tetragonal CaSeO4 (I41/a, tetragonal) (on the lattice of CaMoO4) was studied in DFT-PBE, where its mean distance to the closest neighbouring atom equals 1.823 Å and its average Se-site bond length (4 nearest neighbors) equals 1.684 Å. Within DFT-PBE, rhombohedral ordered Cd0.5Zn0.5SnO3 (R3, rhombohedral) (+4.5% shear strain between [11-20] and [0001]) is found to have a mean distance to the closest neighbouring atom of 2.079 Å, a shortest bond length from O to its first coordination sphere of 2.051 Å and a maximum first-shell O–neighbour separation r_max of 2.481 Å. tetragonal MoRe2O9 (P4/mmm, tetragonal) (-3% uniaxial strain along [110], other dimensions held) was studied in DFT-PBE, where its mean distance to the closest neighbouring atom equals 1.874 Å, its shortest bond length from Re to its first coordination sphere equals 1.871 Å and its maximum first-shell Re–neighbour separation r_max equals 1.904 Å. A 2D sheet of ordered Ge0.5Sn0.5Se2 was studied in DFT-PBEsol, where its mean distance to the closest neighbouring atom equals 2.593 Å, its separation of the outermost nuclei along the surface normal equals 3.126 Å, its cell parameter a equals 3.690 Å, its unit-cell parameter b equals 6.404 Å and its average Ge-site bond length (6 nearest neighbors) equals 2.581 Å. Within DFT-PBE, monoclinic ordered Cd0.25Mg0.75O (Cm, monoclinic) (+1.8% shear strain between [010] and [001]) is found to have a mean distance to the closest neighbouring atom of 2.016 Å, a shortest bond length from O to its first coordination sphere of 1.962 Å and a maximum first-shell O–neighbour separation r_max of 2.211 Å. Within DFT-r2SCAN, HfTi3O8 (C2/m) (+1.2% shear strain between [001] and [010]) is found to have a mean distance to the closest neighbouring atom of 1.964 Å, a shortest bond length from Hf to its first coordination sphere of 2.054 Å and a maximum first-shell Hf–neighbour separation r_max of 2.063 Å. cubic Pt3Ag (Pm-3m, cubic) (on the lattice of AgAl3) was studied in DFT-PBE, where its mean distance to the closest neighbouring atom equals 2.883 Å and its average Pt-site bond length (12 nearest neighbors) equals 2.883 Å. SnGeSe2 (R-3m) (+1.8% shear strain between [11-20] and [1-100]) was studied in DFT-PBE, where its mean distance to the closest neighbouring atom equals 2.878 Å, its shortest bond length from Sn to its first coordination sphere equals 2.985 Å and its maximum first-shell Sn–neighbour separation r_max equals 3.013 Å. Within DFT-PBE, orthorhombic HfTaCSn (Pmm2, orthorhombic) (on the lattice of GeTaCSn) is found to have a mean distance to the closest neighbouring atom of 2.231 Å and an average Hf-site bond length (4 nearest neighbors) of 2.835 Å. Within DFT-PBEsol, orthorhombic MnAs (Pnma, orthorhombic) (-1.5% biaxial strain in the (001) plane, other dimensions held) is found to have a mean distance to the closest neighbouring atom of 2.318 Å, a shortest bond length from As to its first coordination sphere of 2.318 Å and a maximum first-shell As–neighbour separation r_max of 2.513 Å. Within DFT-PBEsol, TiSiC2 (P3m1) (on the lattice of HfSiC2) is found to have a mean distance to the closest neighbouring atom of 2.014 Å and an average Ti-site bond length (4 nearest neighbors) of 2.080 Å. Within DFT-PBEsol, hexagonal FeAs (P63/mmc, hexagonal) (on the lattice of FeSb) is found to have a mean distance to the closest neighbouring atom of 2.534 Å and an average As-site bond length (6 nearest neighbors) of 2.594 Å. trigonal ordered Ga0.5Al0.5N (P3m1, trigonal) (+2% biaxial strain in the (0001) plane, other dimensions held) was studied in DFT-PBEsol, where its mean distance to the closest neighbouring atom equals 1.931 Å, its shortest bond length from Al to its first coordination sphere equals 1.914 Å and its maximum first-shell Al–neighbour separation r_max equals 1.936 Å. orthorhombic WVO5 (Amm2, orthorhombic) (on the lattice of SnWO5) was studied in DFT-PBEsol, where its mean distance to the closest neighbouring atom equals 1.894 Å and its average V-site bond length (5 nearest neighbors) equals 1.996 Å. Within DFT-r2SCAN, monoclinic Al2In4As3Sb3 (C2, monoclinic) (on the lattice of In4Ga2As3Sb3) is found to have a mean distance to the closest neighbouring atom of 2.587 Å and an average Al-site bond length (4 nearest neighbors) of 2.577 Å. cubic ordered In0.75Ga0.25P (P-43m, cubic) (-3% uniaxial strain along [110], other dimensions held) was studied in DFT-PBE, where its mean distance to the closest neighbouring atom equals 2.447 Å, its shortest bond length from P to its first coordination sphere equals 2.385 Å and its maximum first-shell P–neighbour separation r_max equals 2.553 Å. Within DFT-PBEsol, orthorhombic ordered In0.5Ga0.5P0.5Sb0.5 (Pmm2, orthorhombic) (+2% biaxial strain in the (001) plane, other dimensions held) is found to have a mean distance to the closest neighbouring atom of 2.555 Å, a shortest bond length from P to its first coordination sphere of 2.483 Å and a maximum first-shell P–neighbour separation r_max of 2.604 Å. Within DFT-PBEsol, Sn2SeTe (R-3m) (on the lattice of Ge2SeTe) is found to have a mean distance to the closest neighbouring atom of 2.829 Å and an average Sn-site bond length (6 nearest neighbors) of 2.865 Å. monoclinic TeCrO6 (Pm, monoclinic) (on the lattice of WCrO6) was studied in PBE+D3(BJ), where its mean distance to the closest neighbouring atom equals 1.736 Å and its average Te-site bond length (4 nearest neighbors) equals 1.917 Å. Within DFT-PBE, trigonal ordered Cd0.5Zn0.5S (P3m1, trigonal) (+1.5% uniaxial strain along [1-100], other dimensions held) is found to have a mean distance to the closest neighbouring atom of 2.421 Å, a shortest bond length from S to its first coordination sphere of 2.359 Å and a maximum first-shell S–neighbour separation r_max of 2.568 Å. rhombohedral Sr2OTe (R-3m, rhombohedral) (on the lattice of Ca2OTe) was studied in DFT-PBE, where its mean distance to the closest neighbouring atom equals 2.719 Å and its average Sr-site bond length (3 nearest neighbors) equals 2.602 Å. Within PBE+D3(BJ), 1T-PtSe2 (P-3m1) (+1.5% biaxial strain in the (0001) plane, other dimensions held) is found to have a mean distance to the closest neighbouring atom of 2.544 Å, a shortest bond length from Se to its first coordination sphere of 2.544 Å and a maximum first-shell Se–neighbour separation r_max of 2.544 Å. YGaAl2O6 (R32) (+3% biaxial strain in the (0001) plane, other dimensions held) was studied in DFT-PBE, where its mean distance to the closest neighbouring atom equals 1.987 Å, its shortest bond length from O to its first coordination sphere equals 1.919 Å and its maximum first-shell O–neighbour separation r_max equals 2.463 Å. ZrPtS4 (P2/m) (+4.5% shear strain between [010] and [001]) was studied in PBE+D3(BJ), where its mean distance to the closest neighbouring atom equals 2.447 Å, its shortest bond length from Zr to its first coordination sphere equals 2.542 Å and its maximum first-shell Zr–neighbour separation r_max equals 2.568 Å.